Formula, System, Method, Remark, Result
Cu-decorated Σ3 (111)[1-10] STGB of BCC Mo, "taking the place of molybdenum atoms, 1.45 solute atoms per square nanometre", r2SCAN + Landauer transport, this method missed its lab check on pure metals' clean boundaries; may not be converged, solute contribution to the specific grain boundary resistance 0.001 fΩ m²; specific resistance (resistance × area) 0.787 fΩ m²; 1 − T̄ (T̄ = mean electron transmission probability) 48.8 %; Landauer conductance per unit cross-sectional area 0.6197 ×10¹⁵ S/m²
hcp Ru asymmetric 70° GB (10 -6 -4 1)/(8 -6 -2 -9) with interstitial C, "site no. 89 of 94 in order of increasing energy from a machine-learning potential, 0.99 solutes per nm²", r2SCAN + Landauer transport, this method missed its lab check on pure metals' clean boundaries, "solute contribution to the specific grain boundary resistance 0.085 fΩ m²; specific resistance (resistance × area) 0.844 fΩ m²; electron reflection coefficient R (mean), (10 -6 -4 1) side incidence 54.4 %; electron reflection coefficient R (mean), (8 -6 -2 -9) side incidence 59.9 %; Landauer conductance per unit cross-sectional area 0.6765 ×10¹⁵ S/m²"
Al at the Σ9 (221)[1-10] symmetric tilt grain boundary in fcc Rh, "taking the place of rhodium atoms, 1.15 solute atoms per square nanometre", PBEsol + Landauer transport, the same calculation in r2SCAN missed its lab check on pure metals' clean boundaries; may not be converged, solute contribution to the specific grain boundary resistance 0.060 fΩ m²; specific resistance (resistance × area) 0.467 fΩ m²; 1 − T̄ (T̄ = mean electron transmission probability) 51.2 %; Landauer conductance per unit cross-sectional area 1.096 ×10¹⁵ S/m²
Al solute at the fcc Ir Σ3 (112)[1-10] STGB, "taking the place of iridium atoms, 1.38 solute atoms per square nanometre", LAK + Landauer transport, the same calculation in r2SCAN missed its lab check on pure metals' clean boundaries; may not be converged, solute contribution to the specific grain boundary resistance 0.082 fΩ m²; specific resistance (resistance × area) 0.685 fΩ m²; 1 − T̄ (T̄ = mean electron transmission probability) 57.3 %; Landauer conductance per unit cross-sectional area 0.8369 ×10¹⁵ S/m²
interstitial H at the Σ7 (321)[-111] symmetric tilt grain boundary in CsCl-type RuAl, 3.0 at/nm² of solute, PBEsol + Landauer transport, the same calculation in r2SCAN missed its lab check on pure metals' clean boundaries; may not be converged, solute contribution to the specific grain boundary resistance 0.28 fΩ m²; specific resistance (resistance × area) 1.35 fΩ m²; 1 − T̄ (T̄ = mean electron transmission probability) 64.9 %; Landauer conductance per unit cross-sectional area 0.4806 ×10¹⁵ S/m²
S solute at the Σ13(510)[001] symmetric tilt grain boundary of fcc Cu, "taking the place of copper atoms, 3.07 solute atoms per square nanometre", LAK + Landauer transport, the same calculation in r2SCAN missed its lab check on pure metals' clean boundaries; may not be converged, solute contribution to the specific grain boundary resistance 0.361 fΩ m²; specific resistance (resistance × area) 0.477 fΩ m²; 1 − T̄ (T̄ = mean electron transmission probability) 34.9 %; Landauer conductance per unit cross-sectional area 0.7331 ×10¹⁵ S/m²
symmetric Σ5 [001] tilt grain boundary on the (310) plane of CsCl-type NiAl containing Cu in place of Ni, 1.29 at/nm² of solute, LAK + Landauer transport, the same calculation in r2SCAN missed its lab check on pure metals' clean boundaries; may not be converged, solute contribution to the specific grain boundary resistance 0.001 fΩ m²; specific resistance (resistance × area) 0.595 fΩ m²; 1 − T̄ (T̄ = mean electron transmission probability) 37.3 %; Landauer conductance per unit cross-sectional area 0.6262 ×10¹⁵ S/m²
(112)[1-10] symmetric tilt boundary of a θ-CuAl2 bicrystal with nitrogen in interstitial boundary sites, 1.21 at/nm² of solute, r2SCAN + Landauer transport, this method missed its lab check on pure metals' clean boundaries; may include another fault beside the boundary; a lower structure may exist; the solute hardly binds there; the solute's site lies off the boundary plane; may not be converged, solute contribution to the specific grain boundary resistance 0.182 fΩ m²; specific resistance (resistance × area) 0.770 fΩ m²; 1 − T̄ (T̄ = mean electron transmission probability) 43.4 %; Landauer conductance per unit cross-sectional area 0.5633 ×10¹⁵ S/m²
Mn replacing Ni at a (110) twin boundary in NiSi (MnP-type), 1.47 at/nm² of solute, r2SCAN + Landauer transport, this method missed its lab check on pure metals' clean boundaries; the functionals differ widely on the added resistance; what a magnetic solute adds depends strongly on the functional; the functionals differ on the solute's moment; may not be converged, solute contribution to the specific grain boundary resistance 0.14 fΩ m²; specific resistance (resistance × area) 1.31 fΩ m²; 1 − T̄ (T̄ = mean electron transmission probability) 44.2 %; Landauer conductance per unit cross-sectional area 0.3377 ×10¹⁵ S/m²
substitutional Sn (on Si) at the (011) twin interface in Strukturbericht C54 TiSi2, "solute coverage 0.88 nm⁻², axes a < b < c", r2SCAN + Landauer transport, this method missed its lab check on pure metals' clean boundaries; may not be converged, solute contribution to the specific grain boundary resistance 0.032 fΩ m²; specific resistance (resistance × area) 0.859 fΩ m²; 1 − T̄ (T̄ = mean electron transmission probability) 34.4 %; Landauer conductance per unit cross-sectional area 0.4009 ×10¹⁵ S/m²
P substituting for Co at the Σ5 (310)[001] symmetric tilt grain boundary in fluorite CoSi2, 1.12 solute atoms per nm², PBEsol + Landauer transport, the same calculation in r2SCAN missed its lab check on pure metals' clean boundaries; a lower structure may exist; may not be converged, solute contribution to the specific grain boundary resistance 0.29 fΩ m²; specific resistance (resistance × area) 2.52 fΩ m²; 1 − T̄ (T̄ = mean electron transmission probability) 67.0 %; Landauer conductance per unit cross-sectional area 0.2665 ×10¹⁵ S/m²